Task: estimate the r²SCAN+rVV10//rev-vdW-DF2 result for the reaction Si3H8* → SiH3SiH2* + SiH3* on Si-terminated C54-TiSi2(111) precovered with 4.4 CH3CH(CH3)O per nm² (1.36 nm² cell) (remark: the same calculation in rev-vdW-DF2 missed its lab check on clean surfaces' barriers; the surface itself rearranges; the layer rearranges into a lower form than its reference; an adsorbed state may be short-lived; it may split as it lands; the layer has a lower arrangement that the search missed; the saddle has no imaginary mode on a rigid slab; counts from the reactant's rearranged layer; the top may be too high, as its layer is in a higher form than the reactant's; the search may have missed a lower arrangement of the layer).
Answer: forward activation barrier from the adsorbed reactant 2.24 eV

Task: estimate the r²SCAN+rVV10//rev-vdW-DF2 result for the reaction cyclo[CH2CH2CH2CHCH2CH2CHCH]* → cod* + H* on Al/Cu-terminated θ-CuAl2(101) (cod: 1,5-cyclooctadiene) (remark: the same calculation in rev-vdW-DF2 missed its lab check; the barrier may be too low, as DFT didn't follow the whole path).
Answer: forward activation barrier from the adsorbed reactant 1.41 eV

Task: estimate the rev-vdW-DF2 result for the reaction Co(tmeda)Cl2* → Co(CH3N(CH2)CH2CH2N(CH3)CH3)Cl2* + H* on Si-terminated CoSi2(111) precovered with 5.4 CH3 per nm² (1.49 nm² cell, tmeda: tetramethylethylenediamine) (remark: this method missed its lab check on clean surfaces' barriers; the surface itself rearranges).
Answer: forward activation barrier from the adsorbed reactant 1.41 eV and ΔE_TS relative to the clean surface (gas-phase reference for both) 0.32 eV

Q: What does rev-vdW-DF2 give for the reaction Al(CH3)3* → Al(CH3)2* + CH3* on Al/Ni-terminated NiAl(110) precovered with 3.0 (EtCp) per nm² (surface cell area 1.64 nm²) (remark: this method missed its lab check on clean surfaces' barriers; it may split as it lands; the saddle has no imaginary mode on a rigid slab; the layer rearranges into a higher form than its reference, and a lower one may exist)?
A: The forward activation barrier from the adsorbed reactant is 0.91 eV.

Q: What does rev-vdW-DF2 give for the conversion of Rh(acac)(CO)2* to co-adsorbed Rh(acac)(CO)* and CO* on Rh(111) covered beforehand with 5.1 C2H5 per nm² (1.57 nm² cell, acac: acetylacetonate) (remark: this method missed its lab check on clean surfaces' barriers)?
A: The forward activation barrier from the adsorbed reactant is 0.28 eV, the apparent activation energy relative to the gas-phase reactant is -1.37 eV and the ΔE_TS relative to the clean surface (gas-phase reference for both) is 1.66 eV.

Task: estimate the rev-vdW-DF2 result for CH(a) → C(a) + H(a) over the Al/Ru-terminated RuAl(110) facet (remark: this method missed its lab check).
Answer: forward activation barrier from the adsorbed reactant 0.95 eV

Q: What does r²SCAN+rVV10//rev-vdW-DF2 give for SiH2OC(CH3)(CHC(CH3)(O))(ads) → SiHOC(CH3)(CHC(CH3)(O))(ads) + H(ads) on Ir(100) (remark: the same calculation in rev-vdW-DF2 missed its lab check; the saddle is mainly another motion than the bond's breaking)?
A: The forward activation barrier from the adsorbed reactant is 0.21 eV.

Task: estimate the r²SCAN+rVV10//rev-vdW-DF2 result for the ligand dissociation step Mo(acac)2* → Mo(acac)* + acac* over Mo(111) (acac: acetylacetonate) (remark: the same calculation in rev-vdW-DF2 missed its lab check; an earlier saddle may be higher).
Answer: forward activation barrier from the adsorbed reactant 0.22 eV

Task: estimate the optB88-vdW//rev-vdW-DF2 result for the reaction N2H4* → NH2NH* + H* on Ru(0001) precovered with 2.9 CH2CHCH2 per nm² (1.02 nm² cell) (remark: the same calculation in rev-vdW-DF2 missed its lab check on clean surfaces' barriers).
Answer: forward activation barrier from the adsorbed reactant 0.77 eV, reverse activation barrier from the separately adsorbed products 1.59 eV and ΔE_TS relative to the clean surface (gas-phase reference for both) 0.44 eV

Q: What does r²SCAN+rVV10//rev-vdW-DF2 give for AlH(CH3)2Cl(ads) → Al(CH3)2Cl(ads) + H(ads) on Al-terminated Ni2Al3(10-11) (remark: the same calculation in rev-vdW-DF2 missed its lab check)?
A: The forward activation barrier from the adsorbed reactant is 0.42 eV.

Task: estimate the RPBE//rev-vdW-DF2 result for Al(CH3CH(CH2)CH3)3Cl* → Al(CH3CH(CH2)CH3)3* + Cl* on the Al/Ir-terminated IrAl(110) surface (remark: a bond is so stretched that an adsorbate may be little more than its pieces; the saddle has no imaginary mode on a rigid slab; the barrier may be too low, as DFT didn't follow the whole path).
Answer: forward activation barrier from the adsorbed reactant 0.46 eV

Task: estimate the optB88-vdW//rev-vdW-DF2 result for the elementary step SiCl4* → SiCl3* + Cl* on the Si termination of Mo3Si(110) at 8.9 nm⁻² C precoverage (surface cell area 1.35 nm²) (remark: the same calculation in rev-vdW-DF2 missed its lab check on clean surfaces' barriers; the surface itself rearranges; may include a further rebuilding of the surface; a lower path may have been missed).
Answer: forward activation barrier from the adsorbed reactant 0.51 eV and apparent activation energy relative to the gas-phase reactant -0.06 eV